Computed values

Formula & Space group & System & Functional & Remark & Result \\
\hline
In-Ga-O in the amorphous phase (In:Ga at. ratio 1:5) & - & In atom (bonded to 5 O; 3.87 Å from the defect) at an O vacancy (charge 0; the missing O was bonded to 4 Ga; nearest metals Ga at 1.3 Å, Ga at 1.6 Å, Ga at 2.3 Å, Ga at 2.3 Å and Ga at 3.4 Å) & r²SCAN & such values missed their lab check, which had only other elements; a learned potential made the glass & ¹¹⁵In NMR quadrupolar coupling parameter C_Q 429 MHz; η$_{Q}$ 0.77 \\
cerium-doped ZrO$_{2}$ in the polar Pca2_1 phase, Ce on 12.5% of cation sites & - & (001) film, ε$_{xx}$ = ε$_{yy}$ = -2%, single SQS cell (Zr$_{28}$Ce$_{4}$O$_{64}$) & r²SCAN+rVV10 & - & effective coordination of Ce atoms 6.8; mean bond distance of Ce to its bonded neighbours 2.259 Å; effective coordination of Zr atoms 6.8; mean bond distance of Zr to its bonded neighbours 2.135 Å; effective coordination of O atoms 3.4; mean bond distance of O to its bonded neighbours 2.145 Å \\
amorphous Al2O3 with 7.2 OH per nm² & - & surface Al atom (bonded to 5 O, and to F of the adsorbate; 1.9 Å below the adsorbate-free surface's top heavy atom) beside intact adsorbed HfF4, coverage 0.90 per nm² & r²SCAN ΔSCF on r²SCAN+rVV10 geometries & its lab check passed, but had no case like this; one small patch, and a learned potential made the glass; the surface is metastable, as it has a lower form; its calibration, in a metal, may not carry over; a bond of the surface opens & Al 2p3/2 core-electron binding energy (CEBE) from the adsorbate-free substrate's vacuum level on a scale anchored to one measured line 79.86 eV \\
gas-phase reaction Ru(tmm)(CO)2 + Si(OH)3(Si(OH)3) → Ru(Si(OH)3)2(tmm)(CO)2 & - & second reactant: a molecular model of an oxygen vacancy, which is an Si-Si bond; surface modeled: silica; tmm: trimethylenemethane & ωB97X-D3(BJ) & - & cleaved Si-Si bond distance in the product 2.92 Å; MBO(Si···Si) in the product, broken bond 0.20; interatomic distance R(Ru-Si) of the newly created bond in the product 2.41 Å; Mayer bond order of the product's new ruthenium–silicon bond 0.73; Ru Hirshfeld charge (product) 0.26 e \\
the gas-phase ion-pair formation e⁻ + AsH2(OMe) → AsH(OMe)⁺ + H⁻ + e⁻ & - & - & PBE0-D3(BJ)//ωB97X-D3(BJ) & not checked against measurements & E$_{th}$ (thermochemical, 0 K) 10.29 eV \\
prereaction complex for Al(CH$_{3}$)$_{3}$(g) + SiH(OSiH$_{3}$)$_{3}$(g) → AlH(CH$_{3}$)$_{2}$(g) + Si(CH$_{3}$)(OSiH$_{3}$)$_{3}$(g) & - & singlet; second reactant: a molecular model of a hydride; surface modeled: silica & PBE0-D3(BJ)//ωB97X-D3(BJ) & not checked against measurements & ΔH(298 K) relative to separated reactants -58.4 kJ mol⁻¹ \\
CHCHCHCHCCH adsorbed on N/Ti-terminated TiN(100) & - & - & r²SCAN+rVV10//rev-vdW-DF2 & the same calculation in rev-vdW-DF2 missed its lab check & formation energy relative to CH$_{4}$(g) and H$_{2}$(g) 9.27 eV \\
GaN & F$\bar{4}$3m & ISF lying in the (111) plane, spacing between periodic images d = 44 Å & HSE06 on r²SCAN geometries & a shift away from the gap comes only from the repetition; may be wrong, to judge by measurements & computed narrowing of the energy gap E$_{g}$ 0.017 eV; valence band edge shift with respect to the perfect crystal 0.031 eV; conduction band offset relative to the perfect crystal (positive upward) 0.014 eV \\
bare W(110) slab & - & reaction MoF6 → MoF6* (between the inhibitors) at a full inhibitor layer of pyridine (bound by pyridine → C5H4N* + ½ H2; 4.7 per nm²), less one molecule per cell,, cell footprint 1.48 nm² & r²SCAN+rVV10 & not checked against measurements; other bonds change too; the inhibitors move aside, over an unknown barrier & final-state energy with products adsorbed, relative to reactants at infinite separation -3.33 eV \\
gas-phase reaction MoCp(CO)2(NO) → MoCp(CO)2 + NO & - & - & ωB97M-V//PBE0-D3(BJ) & not checked against measurements; unsure, as CCSD(T) disagrees; a ground state's spin is unsure & bond dissociation energy at 298 K (as an enthalpy) 302.0 kJ mol⁻¹; Gibbs free energy of reaction at 298 K and 1 bar 251 kJ mol⁻¹; Gibbs free energy of reaction at 500 K and 1 bar 214 kJ mol⁻¹; Gibbs free energy of reaction at 700 K and 1 bar 178 kJ mol⁻¹ \\
molybdenum interstitial in amorphous Ru$_{46}$W$_{28}$N$_{26}$ & - & geometry-optimized from the largest cavities, site average & PBEsol on r²SCAN geometries & not checked against measurements; a learned potential made the glass & E$_{sol}$ (ref. bulk Mo) 0.04 eV \\
gaseous MnBr(CO)5⁻ & - & doublet, anion of: bromopentacarbonylmanganese & ωB97X-D3(BJ) & - & largest C–Mn–C bond angle 163 ° \\
NiSi$_{2}$ & Fm$\bar{3}$m & $\mathrm{Pt_{i}}$ & r²SCAN & not checked against measurements; the real crystal may never be dilute in its defects & ΔE$_{f}$ relative to the most stable Pt site (Ni-rich limit set by E$_{f}$ = 0 for a native defect) 4.07 eV; ΔE$_{f}$ relative to the most stable Pt site (Si-rich limit set by E$_{f}$ = 0 for a native defect) 5.17 eV; E$_{f}$ − E$_{f}$,min for Pt sites at mid-range chemical potentials 4.42 eV \\
surface-hydroxylated m-ZrO$_{2}$($\bar{1}$11) (4.5 OH_br/nm²) & - & C atom (in C9H17N2Zr; bonded to H, 2 C and Zr; one of 5 alike) of the adsorbed product of the step O-H* + ZrCp(NMe2)3 → O-Zr(C5H5)(NMe2)2* + HNMe2, adsorbate coverage of 0.75 per nm² & r²SCAN+rVV10 & the product may have lower forms & bonded C–H distance 1.08 Å; d$_{min}$(C–C) 1.40 Å; longest C–C bond 1.42 Å; bonded C–Zr distance 2.61 Å; z − z(top heavy atom of the adsorbate-free surface) 3.3 Å \\
gas-phase dissociative ionization e⁻ + n-C4H10 → CH3CHCH2CH3⁺ + H + 2 e⁻ & - & parent molecule: butane & CCSD(T)//ωB97X-D3(BJ) & - & E$_{th}$ (thermochemical, 0 K) 11.42 eV \\
half-Heusler MgPdSb & - & geometry optimized at the r²SCAN level & r²SCAN + SOC + Boltzmann transport with a constant mean free path & the same calculation in r2SCAN missed its lab check & weak-field ordinary Hall coefficient at 295 K 2.58 ×10⁻¹⁰ m³/C \\
gas-phase ion-pair formation e⁻ + MoCp2H → MoCp2⁺ + H⁻ + e⁻ & - & - & PBE0-D3(BJ)//ωB97X-D3(BJ) & not checked against measurements & E$_{th}$ (thermochemical, 0 K) 7.80 eV \\
cubic Y$_{2}$O$_{3}$ & Ia$\bar{3}$ & $\mathrm{Ru_{i}}$ & r²SCAN & the spin is unsure; a lower state may be missing & N$_{unpaired}$ (q = +5) 3; N$_{unpaired}$ (q = +4) 2; N$_{unpaired}$ (q = +3) 1; N$_{unpaired}$ (q = +2) 0.0; N$_{unpaired}$ (q = +1) 1; N$_{unpaired}$ (q = 0) 2 \\
AlP & F$\bar{4}$3m & 1/2[1$\bar{1}$0](110) slip & PBEsol on r²SCAN geometries & not checked against measurements & unstable SFE with out-of-plane relaxation only 1501 mJ/m² \\
CCHCCHO on Ru(10$\bar{1}$5) & - & - & rev-vdW-DF2 & - & shortest C-Ru distance (adsorbate C, surface Ru) 1.97 Å; shortest O-Ru distance (adsorbate O, surface Ru) 2.06 Å; longest C–C bond in the adsorbed species 1.45 Å; C–H bond length in the adsorbate 1.10 Å; C–O bond length in the adsorbate 1.34 Å \\
bare Co(0001) versus amorphous SiO2 with 4.1 OH per nm² & - & initial uptake of HfCl4 with no inhibitor, precursor at 10 Pa & transition-state theory on rev-vdW-DF2//r²SCAN+rVV10 (no better than guessing on published processes) & this method missed its lab check on sticking probabilities; first steps on ideal surfaces, not a film's selectivity; one patch of a glass that a learned potential made; the limits are for a further step that takes 1 s or no time; the slab has a lower form; this approach missed its lab check on selectivity; uptake on Co(0001) may be too high & lower limit of log10 of the uptake-rate ratio Co(0001)/SiO$_{2}$ at 350 °C -1.3; maximum log10 ratio of uptake rates, Co(0001) over SiO$_{2}$, at 350 °C (upper bound) 1.0 \\
fully Si–OH terminated 4H-SiC(0001) (one OH per top Si) after F replaces 6.1 × 10¹⁴ OH per cm² & - & simulation cell with a 0.98 nm² cross-section parallel to the surface & RPBE//r²SCAN+rVV10 & on the hexagonally stacked one of this polytype's two terraces; r2SCAN+rVV10 missed its lab check on level shifts; the starting surface has a lower form & vacuum level offset between the modified and unmodified surfaces (modified minus unmodified), referenced to the bulk-like region of the slab 0.84 eV \\
c-Si & - & $\mathrm{C_{i}}$-$\mathrm{O_{i}}$, most favourable atomic arrangement for each defect charge & DD-r²SCAN & - & lowest diagonal component of the elastic dipole tensor in its principal axes, for charge state +1 and a Fermi level at the valence band edge (positive if it swells the crystal) -0.4 eV; intermediate principal double-force moment of the defect (elastic dipole, positive = expansive), charge +1, Fermi level at the top of the valence band 7.8 eV; most positive principal value of the elastic dipole tensor for charge state +1, Fermi level pinned at the VBM (positive for an expansive defect) 23.1 eV \\
bare MgO(100) & - & etch step *Mg + *OH + HCl(g) → *Mg-Cl + H2O(g) (HCl turning OH into H2O; once the site has reacted with 1 HCl), 1.41 nm² cell & transition-state theory on rev-vdW-DF2//r²SCAN+rVV10 & not checked against measurements; the products lie above the transition state & log10 of the forward rate per vacant site (s⁻¹) from the gas at a reactant partial pressure of 1 Torr and 250 °C 0.1; log10 of the forward rate per vacant site (s⁻¹) from the gas at a reactant partial pressure of 1 Torr and 600 °C 1.3; log10(k/s⁻¹) for barrier crossing from the adsorbed state at 25 °C -3.5; log10(k/s⁻¹) for barrier crossing from the adsorbed state at 250 °C 3.6; log10(k/s⁻¹) for barrier crossing from the adsorbed state at 600 °C 7.3 \\
polar orthorhombic (Pca21) HfO2 with Y on 6.25% of the cation sites and Ta on 6.25% of the cation sites & - & stress-free, one quasi-random Hf28Y2Ta2O64 cell, single domain, axis 1 the long one and 3 along the polarization as counted from fluorite & r²SCAN+rVV10 & not checked against measurements & piezoelectric modulus d$_{33}$ -2.2 pm/V; piezoelectric modulus d$_{31}$ -2.8 pm/V; piezoelectric modulus d$_{32}$ -1.8 pm/V; piezoelectric modulus d$_{15}$ -2.3 pm/V; piezoelectric modulus d$_{24}$ 7.0 pm/V; d$_{33,f}$ with in-plane substrate clamping, along c -3.65 pm/V \\
homogeneous gas reaction WOF$_{4}$ + SiH$_{4}$ → W(SiH$_{3}$)(OH)F$_{4}$ (addition route) & - & - & ωB97X-D3(BJ) & - & entropy change from separated reactants to the transition state on the singlet potential energy surface at 298 K and 1 bar -135.3 J/(mol K); zero-point energy of the singlet transition state relative to the separated reactants -0.5 kJ mol⁻¹ \\
alpha-BaAl$_{2}$Ge$_{2}$ & - & r2SCAN cell and atomic positions, with c > a > b & PBEsol + Boltzmann transport with a constant mean free path & the same calculation in r2SCAN missed its lab check; the mean Hall coefficient's sign depends on the scattering that is assumed; so anisotropic that a polycrystal's value can lie far from the mean & ordinary low-field Hall coefficient R$_{H}$ for B ∥ a at 295 K (negative for electrons) 14.3 ×10⁻¹⁰ m³/C; ordinary R$_{H}$ at 295 K (H ∥ b, low-field limit, negative if electron-like) 39.9 ×10⁻¹⁰ m³/C; R$_{H}$ (ordinary, B → 0, B ∥ c, T = 295 K, negative if electron-like) -9.69 ×10⁻¹⁰ m³/C; orientation-averaged normal Hall coefficient at 295 K (low field, negative for n-type conduction) 14.9 ×10⁻¹⁰ m³/C \\
zincblende InAs & F$\bar{4}$3m & $\mathrm{Zr_{In}}$, defects of charge +1 at 1 × 10²⁰ cm⁻³, no scattering by free electrons or holes & r²SCAN + T-matrix and Boltzmann transport & this method missed its lab check on dopants that give free carriers; the defect's scattering is probably a little low; the host's gap nearly or wholly closes in this functional & ⟨τ$_{ph}$-def⁻¹⟩ at 0.5 THz 0.15 ns⁻¹; ⟨τ$_{ph}$-def⁻¹⟩ at 1 THz 4.9 ns⁻¹; ⟨τ$_{ph}$-def⁻¹⟩ at 1.5 THz 33 ns⁻¹; ⟨τ$_{ph}$-def⁻¹⟩ at 2 THz 46 ns⁻¹ \\
reaction of adsorbed MoI$_{4}$ with adsorbed Si to form adsorbed MoI$_{3}$ and adsorbed SiI on the Si-terminated (112) surface of MoSi$_{2}$ in the tetragonal structure & - & - & optB88-vdW//rev-vdW-DF2 & this method puts whole depositions too far uphill; the surface itself rearranges & reaction energy for separately adsorbed reactants and products -1.22 eV \\
amorphous HfO$_{2}$/amorphous In$_{3}$GaZn$_{2}$O$_{8}$ heterostructure & - & O atom (bonded to 2 Hf at 2.01 to 2.04 Å and 1 Zn at 2.08 Å; 4.9 Å from the defect's centre; 1.4 Å into the amorphous HfO2 from the interface) at an O vacancy (charge 0; 4.4 Å into the amorphous HfO2 from the interface) in a stack & HSE06 ΔSCF & atoms' shifts narrowly missed their lab check; one small model of the interface & O 1s core-level shift (CLS) referenced to the same atom in the defect-free cell 0.01 eV \\
second transition state in the aqueous cleavage of the Si-O bond of Si(CH3)(OH)2-OH (a cluster model of a low-k organosilicate) by F⁻ & - & 3 further explicit waters, etchant at 1 mol/L, associative path; at this point: Si-O breaks and H transfer & B3LYP-D4/C-PCM & - & distance between the central Si and the leaving O 2.454 Å; imag. freq. (abs. value) 136 cm⁻¹ \\
clean (001) face of TiSi$_{2}$ in the C54 structure & - & C atom (bonded to H, 2 C and Co, and to Ti of the surface; C-C 1.43 Å, C-Co 2.16 Å, C-surface Ti 2.33 Å) of intact adsorbed CoCp2, adsorbate coverage of 0.64 per nm² & r²SCAN ΔSCF on r²SCAN+rVV10 geometries & not checked against measurements; the thin slab distorts; the surface is metastable, as it has a lower form; partly dissociated, with a bond stretched by over 18% & C 1s CLS relative to C coordinated to 4 H in an isolated CH$_{4}$ molecule, with the pre-adsorption surface work function added -2.47 eV; carbon 1s chemical shift (initial-state part, relative to carbon bonded to 4 H in CH$_{4}$ vapour, after adding the work function of the surface without adsorbates) 1.46 eV; core-hole screening part of ΔE$_{B}$(C 1s) relative to C coordinated by 4 H in CH$_{4}$(g), with the adsorbate-free work function Φ added -3.93 eV \\